First-principles data

According to RPBE//rev-vdW-DF2, the reaction SiF4* → SiF3* + F* on Co/Si-terminated CoSi(100) (remark: DFT didn't follow the whole path; the reactant is unbound in this method, so this means little) has a barrier height from the adsorbed reactant to the transition state of 1.16 eV.
At the HSE06 on r²SCAN geometries level, a Zn atom (bonded to 5 O at 1.94 to 2.18 Å) in InGaZnO4 (amorphous, low density, 4.75 g/cm³) (non-defective cell, melt-quench realization 3) (remark: such values missed their lab check; a learned potential made the glass; the sign means little, as η is near 1) shows a ⁶⁷Zn quadrupole coupling constant (C_Q) of 9.0 MHz.
According to r²SCAN, a Ga atom (bonded to 4 O; 3.79 Å from the defect) at interstitial H (charge -1; as H on metal; nearest metals Zn at 1.7 Å, Zn at 1.8 Å, Zn at 2.4 Å, Zn at 2.6 Å and Zn at 2.6 Å) in In-Ga-Zn oxide (amorphous, 1:1:4 metal atomic ratio) (remark: such values missed their lab check; a learned potential made the glass; usually not the lowest form at this charge) has a ⁷¹Ga QCC (C_Q) of 11.6 MHz and a ηQ of 0.69.
At the r²SCAN+rVV10 level, the etch step *HfCl3 + HF(g) → *HfCl3-F + H (on 1 O) (HF splitting its H-F bond) on chlorinated (-111) surface of monoclinic HfO2, with 2.3 terminal and 6.9 bridging Cl per nm² (in-plane supercell area: 1.31 nm2) (remark: not checked against measurements; includes the strain of a crowded layer) shows an activation barrier relative to the adsorbed state of 1.04 eV, a transition-state energy relative to the separated reactants of 0.66 eV and a backward reaction barrier of 0.37 eV.
At the CCSD(T) with measured sublimation enthalpies and rev-vdW-DF2's formation energy of the solid level, the reaction Ru(acac)2(CO)2(g) + 6 Al(CH3CH(CH2)CH3)3(g) → RuAl6(s) + 2 CH3CCC(CH3)O(g) + 7 CH3CH(CH3)CH3(g) + 11 CH3C(CH2)CH3(g) + 2 CO(g) + H2(g) + 2 H2O(g) (acac: acetylacetonate) shows a ΔH(298 K) of reaction of 5.03 eV.
At the HSE06-D3(BJ)//r²SCAN+rVV10 level, the reaction N-H* + WCl5 → N-WCl4* + HCl at a full inhibitor layer of acetylacetone (enol) (bound by Hacac + NH2* → C5H7O2* + NH3; 3.4 per nm²) on amorphous Si3N4 with 4.3 NH2 and 4.3 NH per nm² (1.16 nm² cell) (remark: not checked against measurements; a structure isn't fully relaxed; from a constrained structure, not a true saddle; its edge-sharing tetrahedra may be unusually reactive; one patch of a glass that a learned potential made; other bonds change too; the slab has a lower form) shows a transition-state energy relative to the separated reactants of 2.81 eV, an activation energy from the adsorbed state of 4.47 eV and a ΔE‡ shift of the TS level by the inhibitor (inhibited − uninhibited, best site on each) of 4.58 eV.
According to ωB97M-V//ωB97X-D3(BJ), the gas-phase dissociative electron attachment e⁻ + AlH2(nPr) → AlH2⁻ + nPr (remark: not checked against measurements) has a thermochemical threshold at 0 K of 2.24 eV.
At the PBEsol ΔSCF on r²SCAN+rVV10 geometries level, a Cl atom (in Cl3Hf; bonded to Hf) of the adsorbed product of the step HfCl4 → HfCl3* + Cl* on Mo(110), with half a layer of O in threefold hollows (2×1) (coverage 0.89 per nm²) (remark: not checked against measurements; the product may have lower forms) shows a Cl 2p3/2 binding energy shift relative to Cl bonded to Hf in gas-phase HfCl4 (work function of the adsorbate-free surface added) of -1.96 eV.
According to r²SCAN ΔSCF, a Ti atom (bonded to 6 N at 2.07 to 2.17 Å; bonded to the added N; in the electrode's outer plane) at interstitial N (2.1 Å into the monoclinic HfO2(010) from the electrode's outer plane) in a stack of monoclinic HfO2(010) sandwiched between TiN(001) electrodes (remark: atoms' shifts narrowly missed their lab check; one small model of the interface; the stack has a lower, rebuilt form; includes a wider rearrangement of the stack; atoms move off their sites) has a Ti 2p3/2 XPS peak position in binding energy (EF = 0, calibrated to one measured peak) of 455.36 eV and a ΔEB(Ti 2p) relative to the electrode-interior average without the defect of 0.27 eV.
According to r²SCAN, an O vacancy near the interface of monoclinic HfO2 with its (001) face on amorphous SiO2 (5.9 Å into the monoclinic HfO2 from interface 1, total charge 0, reaction: among the atoms of the O vacancy + H2, a step that breaks Hf-H, Hf-H and Hf-H and forms Hf-H and Hf-H) (remark: one path at one site in one model; not checked against measurements) has an EIS relative to neutral site + H2(g) of -0.99 eV and an EFS − E(site⁰) − E(H2, gas) of -0.89 eV.
According to r²SCAN+rVV10, rutile TiO2 with 1 Sc for Ti and 1 V for Ti in 8 formula units (lowest arrangement found, stress-free, space group P1) (remark: not checked against measurements) has a maximum deviation of oxygen from its ideal crystallographic position of 0.20 Å.
According to r²SCAN+rVV10//rev-vdW-DF2, the reaction Al(CH3CH(CH2)CH3)2(Cp)* → Al(CH3CH(CH2)CH3)2* + (Cp)* on Al-terminated Al3Ti(110) (remark: this method puts whole depositions too far uphill) has a reaction energy for separately adsorbed reactants and products of -0.82 eV.
According to HSE06 on r²SCAN+rVV10 geometries, rock salt-type AlN:Ca,Hf (8.33% Ca, 8.33% Hf, relative to all cations) (zero external stress, random alloy modelled by one Al40Ca4Hf4N48 SQS) (remark: not checked against measurements) has a valence band offset relative to the wurtzite phase (anion-aligned) of 0.26 eV and a CBO with respect to the wurtzite phase (anion-aligned, positive if higher than in wurtzite) of -0.04 eV.
At the r²SCAN+rVV10 level, a vacuum-separated Hf0.5Zr0.5O2 (001) slab containing 4 cation layers and constructed from the monoclinic structure (space group P21/c) (alternating Hf and Zr planes, 2 O per surface per 27 Å² cell replaced by 2 F each) (remark: not checked against measurements) shows an average nearest-neighbour bond length in cation plane 1 starting from the higher-vacuum-level face of 2.083 Å, an average nearest-neighbour bond length in cation plane 2 starting from the higher-vacuum-level face of 2.137 Å, an average nearest-neighbour bond length in cation plane 3 starting from the higher-vacuum-level face of 2.137 Å and an average nearest-neighbour bond length in cation plane 4 starting from the higher-vacuum-level face of 2.080 Å.
According to r²SCAN+rVV10, EtSH adsorbed on GaN(0001), with NH2 on three in four of the top Ga atoms and NH3 on the rest (molecular adsorbate, areal density 0.95 nm⁻²) (remark: the slab has an unscreened polarization field) has a closest H···N hydrogen-bonding contact, adsorbate S-H as donor of 2.35 Å.
At the HSE06 on r²SCAN geometries level, an O atom (bonded to 2 In and 1 Ga at 1.85 to 2.19 Å) in non-crystalline In-Ga oxide of metal composition In:Ga = 1:1 (non-defective cell, melt-quench realization 2) (remark: such values missed their lab check; a learned potential made the glass) shows a ¹⁷O quadrupole coupling C_Q (eQV_zz/h) of -5.43 MHz.
According to a mean-field microkinetic model on rev-vdW-DF2 (worse than guessing on published processes), the Ru(TMM)(p-cymene)/HCOOH thermal ALD process for Ru on Ru(0001) (doses: 10 Pa for 2 s then 100 Pa for 10 s, with 5 s purges, cymene: p-cymene, tmm: trimethylenemethane) (remark: this model missed its lab check; the model has no sink for the precursor's carbon, so any that stays limits growth; no growth of Ru, with solid C favoured; that may be false, as this functional puts deposition too far uphill) has a net Ru GPC at 200 °C of 0.00 atoms/nm² and a net Ru GPC at 300 °C of 0.033 atoms/nm².
At the transition-state theory on r²SCAN+rVV10 level, the reaction MoCp2H2 → MoH(C5H5)2* + H* (MoCp2H2 = bis(cyclopentadienyl)dihydridomolybdenum) on amorphous MoO3, OH coverage 4.1 nm⁻² (native MoOx model) (lateral cell area 1.46 nm², under 10 Pa of gas) (remark: this method missed its lab check on sticking probabilities; one patch of a glass that a learned potential made; the path was followed in a higher electronic state; the product can fall back, so it assumes a further step that takes 1 s; with estimated vibrations) shows a log10 of the net rate per site in s⁻¹ at 150 °C, ignoring competing reactions of -13.1, a log10 of the net rate per site in s⁻¹ at 250 °C, ignoring competing reactions of -10.5, a log10 of the net rate per site in s⁻¹ at 350 °C, ignoring competing reactions of -8.7 and a log10 of the net rate per site in s⁻¹ at 450 °C, ignoring competing reactions of -8.6.
At the HSE06 on r²SCAN geometries level, an O atom (bonded to 3 In and 1 Zn; 3.06 Å from the defect) at interstitial H (charge -1; as H on metal; nearest metals In at 1.8 Å, Ga at 1.9 Å, In at 2.8 Å, In at 3.0 Å and In at 3.2 Å) in In-Ga-Zn oxide (amorphous, 3:1:1 metal atomic ratio) (remark: such values missed their lab check; a learned potential made the glass; usually not the lowest form at this charge) shows a ¹⁷O quadrupole coupling C_Q (eQV_zz/h) of -2.31 MHz.
At the PBEsol ΔSCF on r²SCAN+rVV10 geometries level, a Co atom (in C3CoNO4; bonded to 3 C and N) of reacted Co(CO)3(NO) (inserted into a surface Si-Si bond) on (2×1)-reconstructed Si(100) surface with each dimer atom capped by one H (at a coverage of 0.85/nm²) (remark: not checked against measurements; other products may be lower; less sure, as electrons probably drifted into a level that the hole pulls down; less sure for a transition metal in a compound) shows a Co 2p3/2 core-level binding energy shift ΔEB referenced to Co coordinated by N and 3 C in the free Co(CO)3(NO) molecule of -2.56 eV.
At the r²SCAN on HSE06 geometries level, P on Si's site next to interstitial H in Si2N2O [Cmc21] (charge -1, spin 1/2, about C1 symmetry, nucleus: N with 2 Si at 1.64 to 1.65 Å, 2.76 Å from the atom with the most spin) (remark: this charge is never the stable one; in a test radical the isotropic part was over 25% off the all-electron value) shows an a_iso(¹⁴N) of 20.9 MHz and a ¹⁴N anisotropic hyperfine constant b (A∥ = a + 2b) of 3.12 MHz.
At the optB88-vdW//r²SCAN+rVV10 level, the reaction [C6H5N]H* + Mo(NtBu)2(NMe2)2 → [C6H5N]Mo(NtBu)2(NMe2)* + HNMe2 (Mo(NtBu)2(NMe2)2 = bis(tert-butylimido)bis(dimethylamido)molybdenum) at a full inhibitor layer of aniline (bound by aniline → C6H6N* + ½ H2; 4.5 per nm²), less one molecule per cell, on TiN(100) (clean surface) (1.78 nm² periodic slab model) (remark: not checked against measurements; an unconfirmed saddle) shows a transition-state energy relative to the separated reactants of 0.53 eV and an activation energy from the adsorbed state of 1.55 eV.
According to r²SCAN, diffusion of the interstitial H along the coincidence interface of Al3Sc(111) with Ti-terminated TiN(111) (matched at 1:4 surface cells, rotated by 0°, TiN strained by -3.4% and -3.4%) (remark: this method missed its lab check; an idealized interface) has a segregation energy of the defect from the Al3Sc lattice interior (negative = trapped at the boundary) of -1.42 eV.
At the HSE06+rVV10 on r²SCAN+rVV10 geometries level, Ti adatom on a free-standing 1H-WSe2 monolayer with a V_Se2 column vacancy (top and bottom Se of the same column missing) (remark: not checked against measurements; leaving the opening costs more) shows a ΔE‡ for passage through the sheet, relative to the landing site of 2.27 eV.